Calculated properties

5L WS2 (AbA/CaC/AbA/CaC/AbA stacking), bottom-up stacking notation, uppercase anions
functional: optB86b-vdW
remark: not checked against measurements
perpendicular separation of neighbouring atomic planes across the gap between layers 1 and 2 from the bottom: 3.069 angstrom
perpendicular separation of neighbouring atomic planes across the gap between layers 2 and 3 from the bottom: 3.067 angstrom
perpendicular separation of neighbouring atomic planes across the gap between layers 3 and 4 from the bottom: 3.067 angstrom
perpendicular separation of neighbouring atomic planes across the gap between layers 4 and 5 from the bottom: 3.069 angstrom

AbA CaC AbA stacked MoS2/MoS2/WS2 heterostructure with WS2 on top, stacking listed bottom to top, anions in uppercase, layers strained to a common in-plane lattice constant
functional: optB86b-vdW
remark: not checked against measurements
perpendicular separation of neighbouring atomic planes across the gap between layers 1 and 2 from the bottom: 3.037 angstrom
perpendicular separation of neighbouring atomic planes across the gap between layers 2 and 3 from the bottom: 3.058 angstrom

a 5-layer stack of BN in Ab Ca Bc Ca Ac stacking, sites lettered from the bottom, anions in capitals
functional: optB86b-vdW
remark: not checked against measurements
perpendicular separation of neighbouring atomic planes across the gap between layers 1 and 2 from the bottom: 3.258 angstrom
perpendicular separation of neighbouring atomic planes across the gap between layers 2 and 3 from the bottom: 3.247 angstrom
perpendicular separation of neighbouring atomic planes across the gap between layers 3 and 4 from the bottom: 3.248 angstrom
perpendicular separation of neighbouring atomic planes across the gap between layers 4 and 5 from the bottom: 3.275 angstrom

4-layer MoS2 with mixed R- and H-type stacking (AbA BcB CbC BcB), bottom-up stacking notation, uppercase anions
functional: optB86b-vdW
remark: not checked against measurements
perpendicular separation of neighbouring atomic planes across the gap between layers 1 and 2 from the bottom: 3.039 angstrom
perpendicular separation of neighbouring atomic planes across the gap between layers 2 and 3 from the bottom: 3.058 angstrom
perpendicular separation of neighbouring atomic planes across the gap between layers 3 and 4 from the bottom: 3.059 angstrom